PdNi3GeSi3 (R3), Pt substituting for Pd, 1 in 4 | r2SCAN meta-GGA | a-axis lattice constant: 6.464 Å | c-axis lattice parameter: 8.197 Å | average distance from the impurity site to the 13 nearest atoms: 2.682 Å | relative change in mean atomic volume: 0.158 %